Computed values

Calculations on the reaction SiHCl3(g) → SiCl3* + H* (dissociative adsorption) at the two atoms of the upper terrace's last dimer (bare Si and bare Si) on otherwise H-terminated Si(001)-(2×1) with rebonded SB steps (A = 4.73 nm² per surface cell) with transition-state theory on HSE06-D3(BJ)//r²SCAN+rVV10 with a ωB97M-V cluster correction (remark: r2SCAN+rVV10 missed its lab check on barriers) yield a log10 of the gas-surface reaction rate in s⁻¹ per free site at a reactant gas pressure of 1 Torr and 400 °C of 0.7, a log10 of the gas-surface reaction rate in s⁻¹ per free site at a reactant gas pressure of 1 Torr and 600 °C of 0.8, a log10 of the gas-surface reaction rate in s⁻¹ per free site at a reactant gas pressure of 1 Torr and 800 °C of 1.0 and a log10 of the gas-surface reaction rate in s⁻¹ per free site at a reactant gas pressure of 1 Torr and 1000 °C of 1.1.

Calculations on the etch step (*O)2SiF2 + HF(g) → (*O)SiF3 + *OH (HF breaking the Si-O back bond, with a neighbouring group of the surface as the proton's relay; once the site has reacted with 1 HF) on hydroxylated α-cristobalite SiO2(101) with 4.9 single silanols per nm² (surface area of 1.63 nm² per cell) with transition-state theory on ωB97M-V//r²SCAN+rVV10 (remark: r2SCAN+rVV10 missed its lab check on barriers) yield a log10 of the rate of passing over the activation barrier in s⁻¹ per available site, gas reactant at 1 Torr, 25 °C of -18.3, a log10 of the rate of passing over the activation barrier in s⁻¹ per available site, gas reactant at 1 Torr, 250 °C of -10.1, a log10 of the rate of passing over the activation barrier in s⁻¹ per available site, gas reactant at 1 Torr, 600 °C of -5.7, a base-10 logarithm of the forward rate constant in s⁻¹ at 25 °C, with the adsorbed state as the initial state of -15.8, a base-10 logarithm of the forward rate constant in s⁻¹ at 250 °C, with the adsorbed state as the initial state of -4.2 and a base-10 logarithm of the forward rate constant in s⁻¹ at 600 °C, with the adsorbed state as the initial state of 2.0.